Calculated properties

Q: What does PET-OMAD-S (machine-learned potential) give for Ti3Ta6Mo2W [Immm, no. 71]?
A: The transverse sound velocity vt of the polycrystalline aggregate is 1.803 km s⁻¹ and the Debye temperature from elastic constants is 236.9 K.

Q: What does HISS give for Rb2CuAgZn2Se4 [C2/m, no. 12]?
A: The transverse sound velocity vt of the polycrystalline aggregate is 1.196 km s⁻¹ and the Debye temperature from elastic constants is 132.6 K.

Task: estimate the HSE06 result for TaRh2Cu [Pmmm, no. 47].
Answer: transverse sound velocity vt of the polycrystalline aggregate 2.723 km s⁻¹ and Debye temperature from elastic constants 373.9 K

Q: What does r²SCAN give for BaMgSO [Cmcm, no. 63]?
A: The transverse sound velocity vt of the polycrystalline aggregate is 2.953 km s⁻¹ and the Debye temperature from elastic constants is 356.6 K.

Task: estimate the PBEsol result for ordered In0.8Ga0.2P [R3m, no. 160].
Answer: transverse sound velocity vt of the polycrystalline aggregate 2.721 km s⁻¹ and Debye temperature from elastic constants 311.7 K

Task: estimate the HSE06 result for CaY2Pt2Au [I4mm].
Answer: transverse sound velocity vt of the polycrystalline aggregate 1.824 km s⁻¹ and Debye temperature from elastic constants 216.6 K

Q: What does SevenNet-l3i5 (machine-learned potential) give for MgZn2Hg3Se4Te2 [Cm]?
A: The transverse sound velocity vt of the polycrystalline aggregate is 1.504 km s⁻¹ and the Debye temperature from elastic constants is 162.6 K.

Task: estimate the HSE06 result for VMoIrRh [Pmmm, no. 47].
Answer: transverse sound velocity vt of the polycrystalline aggregate 3.389 km s⁻¹ and Debye temperature from elastic constants 468.5 K